* VRh2 in Pnma, No. 62: r²SCAN N(E) within ~0.4 eV of EF 0.869 states/eV per atom
* CaPdAu in C2/m, No. 12: HISS N(E) within ~0.4 eV of EF 0.267 states/eV per atom
* Ba2WInO6 in Fm-3m, No. 225, neutral W self-interstitial, 30-atom simulation cell: PBEsol N(E) within ~0.4 eV of EF 0.413 states/eV per atom
* full-Heusler MnFe2Si, Be atom occupying a Mn lattice site, 1 of 8 replaced: SOGGA11 N(E) within ~0.4 eV of EF 0.831 states/eV per atom, spin polarization near EF 70.07 %, net spin magnetization integrated over the cell 19 Bohr magnetons, maximum atom-resolved spin moment 2.502 Bohr magnetons
* A15 V3Si in Pm-3n, Cr substituting for V, 4.17% Cr: HSE06 (remark: doubtful: the cells may differ in a second way, such as a distortion that only some of them made, so their differences needn't come from the stated change) N(E) within ~0.4 eV of EF 0.821 states/eV per atom
* La8As3PS4 in R-3m, No. 166, neutral H interstitial, 32-atom simulation cell: HSE06 N(E) within ~0.4 eV of EF 0.290 states/eV per atom
* Ca3Mg2Ag in P4/mmm: r²SCAN N(E) within ~0.4 eV of EF 0.731 states/eV per atom
* NbSe2 in P63/mmc, No. 194, Br atom occupying a Se lattice site (site 2 of 2), 1 of 32 replaced: r²SCAN (remark: doubtful: the cells may differ in a second way, such as a distortion that only some of them made, so their differences needn't come from the stated change) N(E) within ~0.4 eV of EF 0.534 states/eV per atom
* IrRhNi2 in I-4m2, No. 119, Au atom occupying an Ir lattice site, 1 of 9 replaced: r2SCAN+rVV10 N(E) within ~0.4 eV of EF 1.302 states/eV per atom
* TiAu4 in C2/m, No. 12, Sn atom occupying an Au lattice site, 1 of 24 replaced: PBEsol N(E) within ~0.4 eV of EF 0.722 states/eV per atom
* Mn2Zn5 in C2/c, No. 15: r2SCAN+rVV10 (remark: not the ground state) N(E) within ~0.4 eV of EF 0.425 states/eV per atom, spin polarization near EF -37.70 %, maximum atom-resolved spin moment 3.882 Bohr magnetons
* Pd6CuSn2 in P42/mnm, No. 136, In atom occupying a Pd lattice site (13-fold site), 1 of 24 replaced: HSE06 N(E) within ~0.4 eV of EF 0.324 states/eV per atom